Computed values

| Formula | Symmetry | Case | Functional | Result |
|---|---|---|---|---|
| Ba3PtO4 | I4/mmm | - | r2SCAN meta-GGA | net magnetization 0.0 μ_B/atom |
| LiNb2B6 | P6/mmm | (0001) surface | r2SCAN+rVV10 | E_vac − EF 3.1 eV |
| Ag5Au4Sn | P-1 | (10-2) surface | r2SCAN meta-GGA | E_vac − EF 4.7 eV |
| O5S2Tb2Ti2 | #139 | - | r2SCAN+rVV10 | bulk modulus K 151 GPa |
| ScZr2In | I4/mmm | - | r2SCAN, from the optical spectrum | Drude plasma frequency 3.36 eV |
| Ti2PtGa | P4/mmm | - | r2SCAN meta-GGA | net magnetization 0.0 μ_B/atom |
| magnesium mercury telluride (MgHgTe2) | #160 | temperature: 300 | HSE06 hybrid DFT | lattice contribution to the thermal conductivity at 300 K, maximum over all directions (Boltzmann transport, HSE06) 2.74 W/mK; isotopically pure mean κL at 300 K (HSE06, BTE) 2.51 W/mK; proportion of heat-carrying phonon scattering due to 4-phonon interactions at 300 K (Peierls-Boltzmann equation, HSE06 hybrid functional) 29.0 %; cutoff MFP giving half of the total lattice thermal conductivity at 300 K by the BTE with the HSE06 hybrid functional 54.1 nm; lattice thermal conductivity κa at 300 K (Boltzmann transport, HSE06 hybrid functional) 2.74 W/mK; κL along b at 300 K (BTE, HSE06) 2.74 W/mK |
| Mn-Co-Sn compound Mn3Co4Sn | #139 | (114) slab | r2SCAN meta-GGA | E_vac − EF 4.4 eV |